{"compound": "NiAs-type CoS", "space_group": "P63/mmc", "observed": "formation enthalpy -82.8 kJ/mol", "method": "DFT-r2SCAN", "E_form [eV atom⁻¹]": -0.33}
{"compound": "tetragonal CoSi2", "space_group": "I4/mcm", "system": "6 GPa", "method": "DFT (LDA)", "remark": "without LO-TO splitting", "maximum zone-center phonon frequency (no LO-TO splitting) [cm-1]": 465}
{"compound": "cubic SrCaAuP", "space_group": "F-43m", "method": "PET-OMAD-S (machine-learned potential)", "longitudinal sound velocity v_l (polycrystalline) [km s⁻¹]": 3.794, "transverse sound velocity v_t of the polycrystalline aggregate [km s⁻¹]": 2.091, "Debye temperature from elastic constants [K]": 241.8}
{"compound": "orthorhombic Au2GeSSe2", "space_group": "Cmc21", "method": "DFT-r2SCAN", "direction-averaged hole mass m_h (harmonic mean) [m₀]": 0.773}
{"compound": "hexagonal CaSiTeO6", "space_group": "P-6c2", "system": "+3% [0001] uniaxial strain", "method": "DFT-r2SCAN", "lowest optical phonon frequency at Γ (imaginary shown as negative) [cm-1]": 58.10, "mean electronic dielectric constant ε_∞": 3.159, "directionally averaged long-wavelength refractive index": 1.777, "extraordinary minus ordinary refractive index": -0.140}
{"compound": "rhombohedral MgCd2WO6", "space_group": "R3", "system": "10 GPa", "method": "DFT (LDA)", "calculated direct gap E_g,dir [eV]": 2.556}
{"compound": "hexagonal Sc3Pd2Ga3Si", "space_group": "P-62m", "method": "DFT-PBEsol", "bulk modulus B [GPa]": 112}
{"compound": "hexagonal Mg3ZnGa2Al3", "space_group": "P-62m", "method": "vdW-DF3-opt1", "average DOS within approximately ±0.2 eV of the Fermi level [states/eV per atom]": 0.313}